We ran LDA on cubic V2CuSe4 (space group No. 227) (at the lattice parameters of CuCr2Se4) (remark: doubtful) and found that its density of states within about 0.4 eV of the Fermi level is 0.822 states/eV per atom and its spin polarisation near the Fermi level is 64.07 %. We ran PBE on monoclinic ZnCdPBr (space group No. 8) and found that its density of states within about 0.4 eV of the Fermi level is 0.070 states/eV per atom. When monoclinic MoW3Si8 (space group No. 12) (P = 2.5 GPa) is calculated with PBEsol, the density of states within about 0.4 eV of the Fermi level is 0.124 states/eV per atom. We ran LDA on monoclinic CrMo7N8 (space group No. 8) (-1.5% isotropic strain within the (001) plane) and found that its density of states within about 0.4 eV of the Fermi level is 0.453 states/eV per atom. When orthorhombic AlB5N4P2 (space group No. 38) is calculated with LDA, the density of states within about 0.4 eV of the Fermi level is 0.134 states/eV per atom. When trigonal Ge2SbInTe5 (space group No. 156) is calculated with r²SCAN+rVV10, the density of states within about 0.4 eV of the Fermi level is 0.238 states/eV per atom. When trigonal W5Mo3N8 (space group No. 164) is calculated with PBE (remark: doubtful: the cells may differ in a second way, such as a distortion that only some of them made, so their differences needn't come from the stated change), the density of states within about 0.4 eV of the Fermi level is 0.436 states/eV per atom and the energy relative to the Cm order is 8.527 meV/atom. When monoclinic VTa2C3 (space group No. 15) (+1.12% [100]/[010] shear strain) is calculated with r2SCAN, the density of states within about 0.4 eV of the Fermi level is 0.421 states/eV per atom, the energy relative to the unstrained cell is 0.855 meV/atom and the shear stress is 2.299 GPa.